When OsTe<sub>2</sub> (osmium telluride) [Pnnm, No. 58] (temperature: 300, grain: 50) is calculated with Boltzmann equation in PET-MAD, on a structure that the potential relaxed and DFT didn't, the directionally averaged lattice contribution to the thermal conductivity at room temperature (MLFF + BTE) is 24.56 W/(m K), the MLIP-BTE lattice thermal conductivity κ<sub>L</sub> in the best-conducting direction at room temperature is 28.88 W/(m K), the min. principal κ<sub>L</sub> (300 K, BTE, MLIP) is 21.82 W/(m K), the ratio of largest to smallest principal lattice thermal conductivity at room temperature from the phonon Boltzmann equation with a machine-learnt potential is 1.32, the isotropic average of κ<sub>l</sub> at room temperature in the absence of isotopic disorder (MLFF-based Boltzmann transport calculation) is 26.81 W/(m K) and the mode-averaged relative phonon linewidth ⟨Γ/ω⟩ (MLFF + BTE, 300 K) is 0.2 %.
We ran Boltzmann equation in PET-MAD (on a structure that the potential relaxed and DFT didn't) on RuGe<sub>2</sub> (ruthenium germanide) [C2/m, No. 12] (temperature: 300) and found that its directionally averaged lattice contribution to the thermal conductivity at room temperature (MLFF + BTE) is 7.40 W/(m K), its MLIP-BTE lattice thermal conductivity κ<sub>L</sub> in the best-conducting direction at room temperature is 8.30 W/(m K), its min. principal κ<sub>L</sub> (300 K, BTE, MLIP) is 6.10 W/(m K), its ratio of largest to smallest principal lattice thermal conductivity at room temperature from the phonon Boltzmann equation with a machine-learnt potential is 1.34, its isotropic average of κ<sub>l</sub> at room temperature in the absence of isotopic disorder (MLFF-based Boltzmann transport calculation) is 7.80 W/(m K) and its mode-averaged relative phonon linewidth ⟨Γ/ω⟩ (MLFF + BTE, 300 K) is 1.1 %.
We ran Boltzmann equation in PET-MAD, on a structure that the potential relaxed and DFT didn't on BaHfS3 [Pnma] (temperature: 300) and found that its directionally averaged lattice contribution to the thermal conductivity at room temperature (MLFF + BTE) is 1.93 W/(m K), its MLIP-BTE lattice thermal conductivity κ<sub>L</sub> in the best-conducting direction at room temperature is 2.11 W/(m K), its min. principal κ<sub>L</sub> (300 K, BTE, MLIP) is 1.80 W/(m K), its ratio of largest to smallest principal lattice thermal conductivity at room temperature from the phonon Boltzmann equation with a machine-learnt potential is 1.17, its isotropic average of κ<sub>l</sub> at room temperature in the absence of isotopic disorder (MLFF-based Boltzmann transport calculation) is 1.93 W/(m K) and its mode-averaged relative phonon linewidth ⟨Γ/ω⟩ (MLFF + BTE, 300 K) is 3.6 %.
When Ba<sub>3</sub>Co(CN)<sub>3</sub> [P6<sub>3</sub>/m, No. 176] (temperature: 300) is calculated with Boltzmann equation in PET-MAD, on a structure that the potential relaxed and DFT didn't, the directionally averaged lattice contribution to the thermal conductivity at room temperature (MLFF + BTE) is 1.83 W/(m K), the MLIP-BTE lattice thermal conductivity κ<sub>L</sub> in the best-conducting direction at room temperature is 3.12 W/(m K), the min. principal κ<sub>L</sub> (300 K, BTE, MLIP) is 1.19 W/(m K), the ratio of largest to smallest principal lattice thermal conductivity at room temperature from the phonon Boltzmann equation with a machine-learnt potential is 2.62, the isotropic average of κ<sub>l</sub> at room temperature in the absence of isotopic disorder (MLFF-based Boltzmann transport calculation) is 1.84 W/(m K) and the mode-averaged relative phonon linewidth ⟨Γ/ω⟩ (MLFF + BTE, 300 K) is 6.2 %.
When BiSbO<sub>3</sub> [Pna2<sub>1</sub>, No. 33] (temperature: 300) is calculated with Boltzmann equation in PET-MAD, on a structure that the potential relaxed and DFT didn't, the directionally averaged lattice contribution to the thermal conductivity at room temperature (MLFF + BTE) is 1.18 W/(m K), the MLIP-BTE lattice thermal conductivity κ<sub>L</sub> in the best-conducting direction at room temperature is 1.48 W/(m K), the min. principal κ<sub>L</sub> (300 K, BTE, MLIP) is 0.77 W/(m K), the ratio of largest to smallest principal lattice thermal conductivity at room temperature from the phonon Boltzmann equation with a machine-learnt potential is 1.92, the isotropic average of κ<sub>l</sub> at room temperature in the absence of isotopic disorder (MLFF-based Boltzmann transport calculation) is 1.18 W/(m K) and the mode-averaged relative phonon linewidth ⟨Γ/ω⟩ (MLFF + BTE, 300 K) is 4.2 %.
When TlPb3Er7Te14 [R3] (temperature: 300) is calculated with Boltzmann equation in PET-OMat, on a structure that the potential relaxed and DFT didn't, the directionally averaged lattice contribution to the thermal conductivity at room temperature (MLFF + BTE) is 0.56 W/(m K), the MLIP-BTE lattice thermal conductivity κ<sub>L</sub> in the best-conducting direction at room temperature is 0.61 W/(m K), the min. principal κ<sub>L</sub> (300 K, BTE, MLIP) is 0.47 W/(m K), the ratio of largest to smallest principal lattice thermal conductivity at room temperature from the phonon Boltzmann equation with a machine-learnt potential is 1.32, the isotropic average of κ<sub>l</sub> at room temperature in the absence of isotopic disorder (MLFF-based Boltzmann transport calculation) is 0.57 W/(m K) and the mode-averaged relative phonon linewidth ⟨Γ/ω⟩ (MLFF + BTE, 300 K) is 3.4 %.
We ran Boltzmann equation in PET-MAD, on a structure that the potential relaxed and DFT didn't on CaCuAs (calcium copper arsenide) [P6<sub>3</sub>/mmc, No. 194] (temperature: 300) and found that its directionally averaged lattice contribution to the thermal conductivity at room temperature (MLFF + BTE) is 5.50 W/(m K), its MLIP-BTE lattice thermal conductivity κ<sub>L</sub> in the best-conducting direction at room temperature is 6.45 W/(m K), its min. principal κ<sub>L</sub> (300 K, BTE, MLIP) is 3.61 W/(m K), its ratio of largest to smallest principal lattice thermal conductivity at room temperature from the phonon Boltzmann equation with a machine-learnt potential is 1.78, its isotropic average of κ<sub>l</sub> at room temperature in the absence of isotopic disorder (MLFF-based Boltzmann transport calculation) is 5.60 W/(m K) and its mode-averaged relative phonon linewidth ⟨Γ/ω⟩ (MLFF + BTE, 300 K) is 1.2 %.
We ran Boltzmann equation in PET-MAD, on a structure that the potential relaxed and DFT didn't on CsLi2PS4 [I-42m] (temperature: 300) and found that its directionally averaged lattice contribution to the thermal conductivity at room temperature (MLFF + BTE) is 1.30 W/(m K), its MLIP-BTE lattice thermal conductivity κ<sub>L</sub> in the best-conducting direction at room temperature is 1.31 W/(m K), its min. principal κ<sub>L</sub> (300 K, BTE, MLIP) is 1.29 W/(m K), its ratio of largest to smallest principal lattice thermal conductivity at room temperature from the phonon Boltzmann equation with a machine-learnt potential is 1.02, its isotropic average of κ<sub>l</sub> at room temperature in the absence of isotopic disorder (MLFF-based Boltzmann transport calculation) is 1.30 W/(m K) and its mode-averaged relative phonon linewidth ⟨Γ/ω⟩ (MLFF + BTE, 300 K) is 7.9 %.
When Si3O4NCl [Cm] (temperature: 300) is calculated with Boltzmann equation in PET-MAD, on a structure that the potential relaxed and DFT didn't, the directionally averaged lattice contribution to the thermal conductivity at room temperature (MLFF + BTE) is 14.69 W/(m K), the MLIP-BTE lattice thermal conductivity κ<sub>L</sub> in the best-conducting direction at room temperature is 16.75 W/(m K), the min. principal κ<sub>L</sub> (300 K, BTE, MLIP) is 13.06 W/(m K), the ratio of largest to smallest principal lattice thermal conductivity at room temperature from the phonon Boltzmann equation with a machine-learnt potential is 1.28, the isotropic average of κ<sub>l</sub> at room temperature in the absence of isotopic disorder (MLFF-based Boltzmann transport calculation) is 15.07 W/(m K) and the mode-averaged relative phonon linewidth ⟨Γ/ω⟩ (MLFF + BTE, 300 K) is 1.0 %.
When Cs<sub>2</sub>BaHgSb<sub>2</sub> (cesium barium mercury antimonide) [Pmc2<sub>1</sub>, No. 26] (temperature: 300) is calculated with Boltzmann equation in PET-OMAD, on a structure that the potential relaxed and DFT didn't, the directionally averaged lattice contribution to the thermal conductivity at room temperature (MLFF + BTE) is 0.29 W/(m K), the MLIP-BTE lattice thermal conductivity κ<sub>L</sub> in the best-conducting direction at room temperature is 0.39 W/(m K), the min. principal κ<sub>L</sub> (300 K, BTE, MLIP) is 0.19 W/(m K), the ratio of largest to smallest principal lattice thermal conductivity at room temperature from the phonon Boltzmann equation with a machine-learnt potential is 2.04, the isotropic average of κ<sub>l</sub> at room temperature in the absence of isotopic disorder (MLFF-based Boltzmann transport calculation) is 0.29 W/(m K) and the mode-averaged relative phonon linewidth ⟨Γ/ω⟩ (MLFF + BTE, 300 K) is 7.8 %.
We ran Boltzmann equation in PET-MAD, on a structure that the potential relaxed and DFT didn't on Cs<sub>2</sub>HfCl<sub>6</sub> (cesium hafnium chloride) [P-3m1, No. 164] (temperature: 300) and found that its directionally averaged lattice contribution to the thermal conductivity at room temperature (MLFF + BTE) is 0.45 W/(m K), its MLIP-BTE lattice thermal conductivity κ<sub>L</sub> in the best-conducting direction at room temperature is 0.50 W/(m K), its min. principal κ<sub>L</sub> (300 K, BTE, MLIP) is 0.35 W/(m K), its ratio of largest to smallest principal lattice thermal conductivity at room temperature from the phonon Boltzmann equation with a machine-learnt potential is 1.44, its isotropic average of κ<sub>l</sub> at room temperature in the absence of isotopic disorder (MLFF-based Boltzmann transport calculation) is 0.46 W/(m K) and its mode-averaged relative phonon linewidth ⟨Γ/ω⟩ (MLFF + BTE, 300 K) is 6.4 %.
We ran Boltzmann equation in PET-MAD, on a structure that the potential relaxed and DFT didn't on AlZrF7 [Cmme] (temperature: 300) and found that its directionally averaged lattice contribution to the thermal conductivity at room temperature (MLFF + BTE) is 6.60 W/(m K), its MLIP-BTE lattice thermal conductivity κ<sub>L</sub> in the best-conducting direction at room temperature is 8.33 W/(m K), its min. principal κ<sub>L</sub> (300 K, BTE, MLIP) is 5.14 W/(m K), its ratio of largest to smallest principal lattice thermal conductivity at room temperature from the phonon Boltzmann equation with a machine-learnt potential is 1.62, its isotropic average of κ<sub>l</sub> at room temperature in the absence of isotopic disorder (MLFF-based Boltzmann transport calculation) is 6.62 W/(m K) and its mode-averaged relative phonon linewidth ⟨Γ/ω⟩ (MLFF + BTE, 300 K) is 2.5 %.
When IrAsTe [Pmn21] (temperature: 300) is calculated with Boltzmann equation in PET-MAD, on a structure that the potential relaxed and DFT didn't, the directionally averaged lattice contribution to the thermal conductivity at room temperature (MLFF + BTE) is 24.31 W/(m K), the MLIP-BTE lattice thermal conductivity κ<sub>L</sub> in the best-conducting direction at room temperature is 29.51 W/(m K), the min. principal κ<sub>L</sub> (300 K, BTE, MLIP) is 21.11 W/(m K), the ratio of largest to smallest principal lattice thermal conductivity at room temperature from the phonon Boltzmann equation with a machine-learnt potential is 1.40, the isotropic average of κ<sub>l</sub> at room temperature in the absence of isotopic disorder (MLFF-based Boltzmann transport calculation) is 24.98 W/(m K) and the mode-averaged relative phonon linewidth ⟨Γ/ω⟩ (MLFF + BTE, 300 K) is 0.3 %.
When α-PbO2-type MgF<sub>2</sub> (temperature: 300) is calculated with Boltzmann equation in PET-MAD (on a structure that the potential relaxed and DFT didn't), the directionally averaged lattice contribution to the thermal conductivity at room temperature (MLFF + BTE) is 15.30 W/(m K), the MLIP-BTE lattice thermal conductivity κ<sub>L</sub> in the best-conducting direction at room temperature is 17.70 W/(m K), the min. principal κ<sub>L</sub> (300 K, BTE, MLIP) is 12.9 W/(m K), the ratio of largest to smallest principal lattice thermal conductivity at room temperature from the phonon Boltzmann equation with a machine-learnt potential is 1.37, the isotropic average of κ<sub>l</sub> at room temperature in the absence of isotopic disorder (MLFF-based Boltzmann transport calculation) is 15.50 W/(m K) and the mode-averaged relative phonon linewidth ⟨Γ/ω⟩ (MLFF + BTE, 300 K) is 1.1 %. As measured, MgF2 (P42/mnm) has a thermal conductivity of 15 W/(m K) (293 K).
When LaOI [P4/nmm, No. 129] (temperature: 300) is calculated with Boltzmann equation in PET-MAD (on a structure that the potential relaxed and DFT didn't), the directionally averaged lattice contribution to the thermal conductivity at room temperature (MLFF + BTE) is 3.90 W/(m K), the MLIP-BTE lattice thermal conductivity κ<sub>L</sub> in the best-conducting direction at room temperature is 5.50 W/(m K), the min. principal κ<sub>L</sub> (300 K, BTE, MLIP) is 0.70 W/(m K), the ratio of largest to smallest principal lattice thermal conductivity at room temperature from the phonon Boltzmann equation with a machine-learnt potential is 8.39, the isotropic average of κ<sub>l</sub> at room temperature in the absence of isotopic disorder (MLFF-based Boltzmann transport calculation) is 3.90 W/(m K) and the mode-averaged relative phonon linewidth ⟨Γ/ω⟩ (MLFF + BTE, 300 K) is 1.9 %.
When Bi<sub>6</sub>TeO<sub>12</sub> [R-3, No. 148] (temperature: 300) is calculated with Boltzmann equation in PET-MAD, on a structure that the potential relaxed and DFT didn't, the directionally averaged lattice contribution to the thermal conductivity at room temperature (MLFF + BTE) is 2.06 W/(m K), the MLIP-BTE lattice thermal conductivity κ<sub>L</sub> in the best-conducting direction at room temperature is 3.07 W/(m K), the isotropic average of κ<sub>l</sub> at room temperature in the absence of isotopic disorder (MLFF-based Boltzmann transport calculation) is 2.06 W/(m K), the mode-averaged relative phonon linewidth ⟨Γ/ω⟩ (MLFF + BTE, 300 K) is 3.7 %, the ratio of coherences' conductivity κ<sub>C</sub> to total lattice thermal conductivity at room temperature (Boltzmann equation, machine-learned force field) is 18 % and the fraction of the scattering of heat-carrying phonons arising from four-phonon (4ph) processes at room temperature in a Boltzmann transport calculation with a machine learning interatomic potential (MLIP) is 9 %.
When PtS (platinum sulfide) [P4<sub>2</sub>/mmc, No. 131] (temperature: 300) is calculated with Boltzmann equation in PET-MAD, on a structure that the potential relaxed and DFT didn't, the directionally averaged lattice contribution to the thermal conductivity at room temperature (MLFF + BTE) is 59.61 W/(m K), the MLIP-BTE lattice thermal conductivity κ<sub>L</sub> in the best-conducting direction at room temperature is 62.43 W/(m K), the min. principal κ<sub>L</sub> (300 K, BTE, MLIP) is 53.96 W/(m K), the ratio of largest to smallest principal lattice thermal conductivity at room temperature from the phonon Boltzmann equation with a machine-learnt potential is 1.16, the isotropic average of κ<sub>l</sub> at room temperature in the absence of isotopic disorder (MLFF-based Boltzmann transport calculation) is 61.85 W/(m K) and the mode-averaged relative phonon linewidth ⟨Γ/ω⟩ (MLFF + BTE, 300 K) is 0.3 %.
When La<sub>2</sub>GeI<sub>2</sub> [P-3m1, No. 164] (temperature: 300) is calculated with Boltzmann equation in PET-MAD (on a structure that the potential relaxed and DFT didn't), the directionally averaged lattice contribution to the thermal conductivity at room temperature (MLFF + BTE) is 3.20 W/(m K), the MLIP-BTE lattice thermal conductivity κ<sub>L</sub> in the best-conducting direction at room temperature is 4.60 W/(m K), the min. principal κ<sub>L</sub> (300 K, BTE, MLIP) is 0.30 W/(m K), the ratio of largest to smallest principal lattice thermal conductivity at room temperature from the phonon Boltzmann equation with a machine-learnt potential is 14.96, the isotropic average of κ<sub>l</sub> at room temperature in the absence of isotopic disorder (MLFF-based Boltzmann transport calculation) is 3.20 W/(m K) and the mode-averaged relative phonon linewidth ⟨Γ/ω⟩ (MLFF + BTE, 300 K) is 1.3 %.
We ran Boltzmann equation in PET-MAD, on a structure that the potential relaxed and DFT didn't on K3Na3Sb2 [P21/m] (temperature: 300) and found that its directionally averaged lattice contribution to the thermal conductivity at room temperature (MLFF + BTE) is 0.62 W/(m K), its MLIP-BTE lattice thermal conductivity κ<sub>L</sub> in the best-conducting direction at room temperature is 0.75 W/(m K), its min. principal κ<sub>L</sub> (300 K, BTE, MLIP) is 0.50 W/(m K), its ratio of largest to smallest principal lattice thermal conductivity at room temperature from the phonon Boltzmann equation with a machine-learnt potential is 1.49, its isotropic average of κ<sub>l</sub> at room temperature in the absence of isotopic disorder (MLFF-based Boltzmann transport calculation) is 0.62 W/(m K) and its mode-averaged relative phonon linewidth ⟨Γ/ω⟩ (MLFF + BTE, 300 K) is 5.7 %.
We ran Boltzmann equation in PET-MAD (on a structure that the potential relaxed and DFT didn't) on RbLaO<sub>2</sub> (rubidium lanthanum oxide) [R-3m, No. 166] (temperature: 300) and found that its directionally averaged lattice contribution to the thermal conductivity at room temperature (MLFF + BTE) is 3.40 W/(m K), its MLIP-BTE lattice thermal conductivity κ<sub>L</sub> in the best-conducting direction at room temperature is 4.30 W/(m K), its min. principal κ<sub>L</sub> (300 K, BTE, MLIP) is 1.60 W/(m K), its ratio of largest to smallest principal lattice thermal conductivity at room temperature from the phonon Boltzmann equation with a machine-learnt potential is 2.61, its isotropic average of κ<sub>l</sub> at room temperature in the absence of isotopic disorder (MLFF-based Boltzmann transport calculation) is 3.40 W/(m K) and its mode-averaged relative phonon linewidth ⟨Γ/ω⟩ (MLFF + BTE, 300 K) is 3.9 %.
We ran Boltzmann equation in PET-MAD, on a structure that the potential relaxed and DFT didn't on NaReN<sub>2</sub> (sodium rhenium nitride) [R3m, No. 160] (temperature: 300) and found that its directionally averaged lattice contribution to the thermal conductivity at room temperature (MLFF + BTE) is 66.47 W/(m K), its MLIP-BTE lattice thermal conductivity κ<sub>L</sub> in the best-conducting direction at room temperature is 92.60 W/(m K), its min. principal κ<sub>L</sub> (300 K, BTE, MLIP) is 14.21 W/(m K), its ratio of largest to smallest principal lattice thermal conductivity at room temperature from the phonon Boltzmann equation with a machine-learnt potential is 6.52, its isotropic average of κ<sub>l</sub> at room temperature in the absence of isotopic disorder (MLFF-based Boltzmann transport calculation) is 67.98 W/(m K) and its mode-averaged relative phonon linewidth ⟨Γ/ω⟩ (MLFF + BTE, 300 K) is 0.5 %.
When Hf2N2Se [P63/mmc] (temperature: 300) is calculated with Boltzmann equation in PET-MAD, on a structure that the potential relaxed and DFT didn't, the directionally averaged lattice contribution to the thermal conductivity at room temperature (MLFF + BTE) is 11.83 W/(m K), the MLIP-BTE lattice thermal conductivity κ<sub>L</sub> in the best-conducting direction at room temperature is 14.71 W/(m K), the min. principal κ<sub>L</sub> (300 K, BTE, MLIP) is 6.06 W/(m K), the ratio of largest to smallest principal lattice thermal conductivity at room temperature from the phonon Boltzmann equation with a machine-learnt potential is 2.43, the isotropic average of κ<sub>l</sub> at room temperature in the absence of isotopic disorder (MLFF-based Boltzmann transport calculation) is 12.52 W/(m K) and the mode-averaged relative phonon linewidth ⟨Γ/ω⟩ (MLFF + BTE, 300 K) is 0.8 %.
We ran Boltzmann equation in PET-MAD, on a structure that the potential relaxed and DFT didn't on LaLuO<sub>3</sub> (lanthanum lutetium oxide) [R3c, No. 161] (temperature: 300) and found that its directionally averaged lattice contribution to the thermal conductivity at room temperature (MLFF + BTE) is 6.62 W/(m K), its MLIP-BTE lattice thermal conductivity κ<sub>L</sub> in the best-conducting direction at room temperature is 7.02 W/(m K), its min. principal κ<sub>L</sub> (300 K, BTE, MLIP) is 5.80 W/(m K), its ratio of largest to smallest principal lattice thermal conductivity at room temperature from the phonon Boltzmann equation with a machine-learnt potential is 1.21, its isotropic average of κ<sub>l</sub> at room temperature in the absence of isotopic disorder (MLFF-based Boltzmann transport calculation) is 6.62 W/(m K) and its mode-averaged relative phonon linewidth ⟨Γ/ω⟩ (MLFF + BTE, 300 K) is 2.7 %.
When Li<sub>3</sub>SrCuN<sub>2</sub> (lithium strontium copper nitride) [Pmmm, No. 47] (temperature: 300) is calculated with Boltzmann equation in PET-MAD, on a structure that the potential relaxed and DFT didn't, the directionally averaged lattice contribution to the thermal conductivity at room temperature (MLFF + BTE) is 7.45 W/(m K), the MLIP-BTE lattice thermal conductivity κ<sub>L</sub> in the best-conducting direction at room temperature is 12.96 W/(m K), the min. principal κ<sub>L</sub> (300 K, BTE, MLIP) is 2.50 W/(m K), the ratio of largest to smallest principal lattice thermal conductivity at room temperature from the phonon Boltzmann equation with a machine-learnt potential is 5.18, the isotropic average of κ<sub>l</sub> at room temperature in the absence of isotopic disorder (MLFF-based Boltzmann transport calculation) is 7.63 W/(m K) and the mode-averaged relative phonon linewidth ⟨Γ/ω⟩ (MLFF + BTE, 300 K) is 3.1 %.